Relaxed structures from a DFT study of the reaction ZnEt* → Zn* + Et* (further dissociation; following ZnEt2 → ZnEt* + Et*; the grafted Zn is bonded to one O of the surface) on bare monoclinic ZrO2(-111)

They can include metastable forms and reference structures, such as a clean host or a free molecule. Learned potentials proposed many of the starting structures, and made any amorphous part.

A slab (C4H10O72ZnZr36), relaxed in r2SCAN+rVV10 with the first 36 atoms held:
123
Lattice="11.9703 0 0 -4.9808 11.1149 0 0 0 27.5" pbc="T T F"
O 8.003 3.232 6
O 2.352 6.937 6
O -3.298 10.642 6
O 10.682 0.442 6.446
O 5.032 4.147 6.446
O -0.619 7.852 6.446
O 4.436 0.532 6.537
O -1.214 4.237 6.537
O 5.106 7.942 6.537
O 8.232 0.659 6.926
Zr 9.528 2.347 6.899
O 2.582 4.364 6.926
Zr 3.877 6.052 6.899
O -3.069 8.069 6.926
Zr -1.773 9.757 6.899
O 1.8 2.027 7.142
O 8.12 5.732 7.142
O 2.47 9.437 7.142
Zr 3.832 2.599 7.155
Zr -1.819 6.304 7.155
Zr 4.501 10.009 7.155
Zr 6.307 0.128 7.431
Zr 0.589 0.353 7.428
Zr 0.657 3.833 7.431
Zr 6.909 4.058 7.428
Zr 6.976 7.538 7.431
Zr 1.258 7.762 7.428
O 5.876 2.143 7.948
O 0.226 5.848 7.948
O 6.546 9.553 7.948
O -0.562 2.257 8.149
O 5.758 5.962 8.149
O 0.108 9.667 8.149
O 8.593 3.098 8.498
O 2.943 6.803 8.498
O -2.708 10.508 8.498
O 3.769 2.954 9.129
O -1.882 6.646 9.139
O 4.446 10.368 9.129
O 6.678 0.21 9.514
O 1.043 3.925 9.509
O 7.372 7.612 9.519
O 0.248 0.307 9.741
O 6.56 4.016 9.727
O 0.909 7.722 9.727
Zr -0.113 5.779 10.041
Zr 6.208 9.481 10.039
Zr 5.563 2.07 10.054
O -1.396 4.177 10.225
O 4.928 7.869 10.162
O 4.258 0.46 10.251
Zr -0.271 2.302 10.295
Zr 6.053 5.984 10.302
Zr 0.371 9.711 10.325
Zr 8.61 3.571 10.537
Zr 2.981 7.319 10.472
Zr -2.683 11.016 10.526
O 9.768 1.715 10.599
O 4.101 5.428 10.635
O -1.591 9.131 10.579
Zr 2.795 3.83 10.736
Zr 8.439 0.171 10.752
Zr -2.859 7.535 10.752
O 2.449 9.306 11.036
O 1.774 1.892 11.089
O 8.121 5.549 11.114
O 7.301 2.002 11.264
O 1.66 5.721 11.281
O -4.003 9.409 11.31
O 4.502 2.897 11.631
O 5.209 10.303 11.637
O -1.062 6.687 11.652
O -0.231 2.845 12.323
O 6.102 6.581 12.308
O 0.365 10.024 12.398
O 3.284 7.407 12.634
O 9.035 3.503 12.74
O -2.38 11.072 12.722
O 8.114 0.078 12.802
O 2.455 3.806 12.841
O -3.217 7.46 12.829
Zr 2.091 9.206 13.203
O 6.483 3.928 13.276
Zr 2.082 5.816 13.342
Zr 1.413 1.858 13.369
Zr 7.782 5.515 13.381
Zr -3.58 9.464 13.378
O 0.217 0.165 13.609
Zr 7.68 2.121 13.573
Zr 4.507 3.363 13.579
Zr -1.123 7.094 13.617
Zr 5.253 10.618 13.625
O 0.95 7.593 13.755
Zr -1.104 3.738 13.915
O 0.168 5.282 13.859
Zr 5.17 7.228 13.922
O 5.746 1.63 13.986
O 6.455 8.918 13.966
Zr -0.585 11.092 14.1
O 3.929 5.405 14.248
O -1.722 9.001 14.191
O 3.284 1.853 14.307
O -2.282 5.56 14.318
O 3.933 9.155 14.468
O 9.275 0.92 14.8
O 0.254 2.646 14.819
O 6.657 6.296 14.815
O 1.318 10.225 14.859
Zn 2.968 10.828 15.412
C 8.192 3.278 15.595
H 7.91 4.334 15.694
H 9.266 3.245 15.869
C -1.289 10.826 16.234
H -2.392 10.87 16.184
H 6.36 2.677 16.62
H -1.037 9.811 16.556
H 7.62 1.459 16.722
C 7.44 2.553 16.714
H 3.965 1.763 16.917
C 4.2 0.742 17.233
H 5.287 0.674 17.344
H 7.725 2.882 17.72
H 3.775 0.614 18.236

A slab (C4H10O72ZnZr36), relaxed in r2SCAN+rVV10 with the first 36 atoms held:
123
Lattice="11.9703 0 0 -4.9808 11.1149 0 0 0 27.5" pbc="T T F"
O 8.003 3.232 6
O 2.352 6.937 6
O -3.298 10.642 6
O 10.682 0.442 6.446
O 5.032 4.147 6.446
O -0.619 7.852 6.446
O 4.436 0.532 6.537
O -1.214 4.237 6.537
O 5.106 7.942 6.537
O 8.232 0.659 6.926
Zr 9.528 2.347 6.899
O 2.582 4.364 6.926
Zr 3.877 6.052 6.899
O -3.069 8.069 6.926
Zr -1.773 9.757 6.899
O 1.8 2.027 7.142
O 8.12 5.732 7.142
O 2.47 9.437 7.142
Zr 3.832 2.599 7.155
Zr -1.819 6.304 7.155
Zr 4.501 10.009 7.155
Zr 6.307 0.128 7.431
Zr 0.589 0.353 7.428
Zr 0.657 3.833 7.431
Zr 6.909 4.058 7.428
Zr 6.976 7.538 7.431
Zr 1.258 7.762 7.428
O 5.876 2.143 7.948
O 0.226 5.848 7.948
O 6.546 9.553 7.948
O -0.562 2.257 8.149
O 5.758 5.962 8.149
O 0.108 9.667 8.149
O 8.593 3.098 8.498
O 2.943 6.803 8.498
O -2.708 10.508 8.498
O 3.771 2.955 9.129
O -1.883 6.65 9.138
O 4.446 10.369 9.127
O 6.678 0.211 9.515
O 1.045 3.927 9.509
O 7.372 7.612 9.52
O 0.247 0.307 9.742
O 6.561 4.017 9.73
O 0.91 7.722 9.727
Zr -0.115 5.78 10.039
Zr 6.209 9.481 10.039
Zr 5.564 2.069 10.055
O -1.397 4.178 10.216
O 4.928 7.867 10.163
O 4.256 0.462 10.251
Zr -0.272 2.307 10.301
Zr 6.055 5.985 10.303
Zr 0.369 9.712 10.321
Zr 8.612 3.574 10.539
Zr 2.983 7.317 10.471
Zr -2.687 11.015 10.526
O 9.769 1.711 10.596
O 4.102 5.428 10.633
O -1.59 9.133 10.582
Zr 2.796 3.832 10.732
Zr 8.439 0.173 10.752
Zr -2.862 7.538 10.756
O 2.451 9.306 11.035
O 1.773 1.894 11.085
O 8.123 5.554 11.119
O 7.302 2.001 11.271
O 1.658 5.719 11.282
O -4.004 9.412 11.313
O 4.504 2.899 11.63
O -1.064 6.685 11.649
O 5.198 10.29 11.635
O -0.233 2.865 12.328
O 6.101 6.58 12.309
O 0.373 10.034 12.391
O 3.283 7.401 12.631
O 9.054 3.493 12.713
O -2.381 11.075 12.726
O 8.124 0.086 12.807
O 2.457 3.804 12.838
O -3.219 7.473 12.835
Zr 2.091 9.199 13.19
O 6.49 3.926 13.279
Zr 2.077 5.807 13.343
Zr 1.415 1.864 13.354
Zr 7.784 5.515 13.392
Zr -3.577 9.473 13.393
O 0.198 0.177 13.555
Zr 7.695 2.136 13.576
Zr 4.511 3.359 13.578
Zr -1.119 7.1 13.61
Zr 5.253 10.62 13.616
O 0.951 7.592 13.741
Zr -1.114 3.733 13.947
O 0.167 5.279 13.895
Zr 5.167 7.228 13.919
O 5.754 1.629 13.982
O 6.448 8.927 13.966
Zr -0.582 11.094 14.09
O 3.929 5.404 14.247
O -1.695 9.007 14.178
O 3.291 1.853 14.303
O -2.288 5.574 14.304
O 3.927 9.148 14.459
O 9.254 0.914 14.831
O 0.278 2.638 14.814
O 6.656 6.306 14.819
O 1.31 10.213 14.86
Zn 2.968 10.794 15.385
C 8.152 3.324 15.594
H 7.597 4.259 15.744
H -3.259 10.004 15.922
H 7.475 2.563 16.039
H 1.729 0.658 16.13
H 10.007 4.28 16.249
C -1.265 10.85 16.241
H 10.045 2.485 16.341
C 9.416 3.372 16.455
C -2.773 10.844 16.454
H -0.812 9.94 16.646
H 4.155 0.591 16.777
H 9.206 3.463 17.527
H -3.072 10.691 17.499
